First-principles data

TiVO4 (space group Cm) by r2SCAN+U shifted to the HSE06 gap => refractive index extrapolated to infinite wavelength 2.30, ion-clamped dielectric constant 5.29, real part of the complex refractive index at 589 nm 2.42, birefringence Δn at long wavelengths 0.243, birefringence Δn at 589 nm 0.287, photon energy at which the direct absorption coefficient reaches 1 μm⁻¹ 2.81 eV
NpV2O6 (space group C2/m) by r2SCAN+U shifted to the HSE06 gap => refractive index extrapolated to infinite wavelength 2.45, ion-clamped dielectric constant 6.00, real part of the complex refractive index at 589 nm 2.69, birefringence Δn at long wavelengths 0.347, birefringence Δn at 589 nm 0.533, photon energy at which the direct absorption coefficient reaches 1 μm⁻¹ 2.51 eV